{"compound": "KCu2MnCl6", "space_group": "C2/c", "method": "r2SCAN+U+rVV10", "theoretical width of the forbidden gap in the insulating spin sub-band [eV]": 4.07}